Task: estimate the DFT-PBE result for PbCdSSe (space group P3m1) (+1% uniaxial strain along [11-20]).
Answer: m_h* (harmonic average over directions) 0.503 m0, E_strain 0.324 meV atom⁻¹ and σ_uniaxial (tensile > 0) 0.454 GPa

Q: What does ADP (force field) give for ZrNb7 (space group P2/m) (-1.5% biaxial strain in the (100) plane)?
A: The E_strain is 6.049 meV atom⁻¹ and the mean in-plane normal stress in the tension-positive convention is -3.678 GPa.

Q: What does MACE-MPA-0 (machine-learned potential) give for chalcopyrite ZnSnSb₂ (at 4 GPa)?
A: The lowest optical-branch frequency at the BZ center (negative for an imaginary mode) is 34.30 cm-1.

Task: estimate the revTPSS result for Fe₂Pt₃Ni (space group #10) (+4.5% shear strain between [001] and [010]).
Answer: magnetic moment 1.34 Bohr magnetons per atom

Task: estimate the MS2 result for ordered Si₀.₁₂₅Ge₀.₈₇₅ (space group #215).
Answer: volume 22.4 Å³ per atom

Q: What does PBE+D3(BJ) give for TaSbSe5 (space group Pm) (at 1 GPa)?
A: The volume is 28.5 Å³ per atom.

Task: estimate the DFT-r2SCAN result for AlNbO₄ (space group #115) (on the lattice of ScNbO4).
Answer: m_h* (harmonic average over directions) 1.009 m0

Q: What does DFT-PBEsol give for ErNbC2 (space group R-3m)?
A: The E_form is -0.47 eV atom⁻¹.